formula & functional & remark & energy of substitutional In relative to the lowest-energy In configuration there [eV] & energy difference between the substitutional In–vacancy pair on Cu sites and the most stable state of In there [eV] & E(In interstitial or interstitialcy) − E(most stable In state there) [eV] \\
\hline
In grain-boundary diffusion in fcc Cu along the Σ5 (210)[001] symmetric tilt boundary & RPBE & the same calculation in r2SCAN missed its lab check & 0.08 & 0.00 & 0.33 \\